First-principles data

Formula, Space group, System, Functional, Remark, Result
4H-SiC, P6₃mc, "Al-Mg pair (AlSi–MgSi), S = 1 defect in 4H, Q = -1, occupying Si_h and Si_k, ~Cs symmetry", DD-PBE0 on HSE06 geometries, -, sum of Al atomic spin populations 0.01 electrons; sum of C atomic spin populations 1.81 electrons; sum of Mg atomic spin populations 0.11 electrons; sum of Si atomic spin populations 0.07 electrons
zircon (ZrSiO₄), -, "Al-vacancy pair (AlSi–VO), Q = 0, S = 1/2, point group ~Cs", r2SCAN on HSE06 geometries, -, sum of Al atomic spin populations 0.39 electrons; sum of O atomic spin populations 0.30 electrons; sum of Si atomic spin populations 0.01 electrons; sum of Zr atomic spin populations 0.30 electrons
alpha-Al₂O₃, -, "La-Zn pair (LaAl–ZnAl), 0 charge state, S = 1/2, symmetry close to C1", DD-PBE0 on HSE06 geometries, -, sum of Al atomic spin populations -0.01 electrons; sum of La atomic spin populations 0.02 electrons; sum of O atomic spin populations 0.99 electrons; sum of Zn atomic spin populations 0.00 electrons
AlN, -, "Ca dopant on an Al site (CaAl), net charge +1, S = 1 spin state, roughly Cs-symmetric", r2SCAN on HSE06 geometries, -, sum of Al atomic spin populations -0.01 electrons; sum of Ca atomic spin populations 0.10 electrons; sum of N atomic spin populations 1.91 electrons
HfO2, Pca21, "Al on Hf's site next to Ta on Hf's site, charge +1, spin 1/2, about C1 symmetry", DD-PBE0 on HSE06 geometries, the electron may be partly the host's own, sum of Al atomic spin populations -0.01 electrons; sum of Hf atomic spin populations -0.02 electrons; sum of O atomic spin populations 1.03 electrons; sum of Ta atomic spin populations 0.00 electrons
ZrHfO₄, Pc, "Al-Ga pair (AlHf–GaHf), ferroelectric orthorhombic phase with alternating (001) planes of Hf and Zr, q = -1, S = 1/2, near-C1 symmetry", HSE06 hybrid DFT, this charge is never the stable one, sum of Al atomic spin populations -0.01 electrons; sum of Ga atomic spin populations 0.00 electrons; sum of Hf atomic spin populations 0.00 electrons; sum of O atomic spin populations 1.02 electrons; sum of Zr atomic spin populations -0.01 electrons
beta-Ga₂O₃, C2/m, "Al-Zn pair (AlGa–ZnGa), defect charge 0, S = 1/2, Ga positions (4 × O, d_avg = 1.84 Å) and (6 × O, d_avg = 2.00 Å), ~C1 point symmetry", PBEsol on HSE06 geometries, -, sum of Al atomic spin populations 0.00 electrons; sum of Ga atomic spin populations -0.01 electrons; sum of O atomic spin populations 1.00 electrons; sum of Zn atomic spin populations 0.02 electrons
rutile SnO2, P42/mnm, "Al on Sn's site next to Sb on Sn's site, charge +1, spin 1/2, about C1 symmetry", DD-PBE0 on HSE06 geometries, -, sum of Al atomic spin populations -0.01 electrons; sum of O atomic spin populations 1.02 electrons; sum of Sb atomic spin populations 0.00 electrons; sum of Sn atomic spin populations -0.02 electrons
bixbyite In2O3, Ia-3, "Al on In's site next to Mo on In's site, charge +2, spin 1/2, on the In site with 6 O at a mean 2.18 Å and the In site with 6 O at a mean 2.19 Å, about C1 symmetry", HSE06 hybrid DFT, -, sum of Al atomic spin populations 0.00 electrons; sum of In atomic spin populations 0.03 electrons; sum of Mo atomic spin populations 0.82 electrons; sum of O atomic spin populations 0.15 electrons